First-principles data

Y4IrSeS2 [P2/m] by DFT (r2SCAN) -> volume-normalised absorption cross-section of a small spherical particle in water over 400–700 nm 14 μm²/μm³, volume-normalised absorption cross-section of a small spherical particle in water over 700–1350 nm 17 μm²/μm³
W3Mo [Cmcm] by DFT (r2SCAN) -> DOS at the Fermi level (SOC included) 0.39 per eV per atom
MgIrZnSi [P63mc] by DFT (r2SCAN) -> average QTAIM atomic volume of Mg 5.5 Å3, average QTAIM atomic volume of Ir 27.7 Å3, average QTAIM atomic volume of Zn 15.2 Å3, average QTAIM atomic volume of Si 13.5 Å3
tetragonal Cr2TiO4 [I41/amd] by r2SCAN+U -> in-plane electron effective mass m*_ab 1.6 m₀, m_e*[001] 2.9 m₀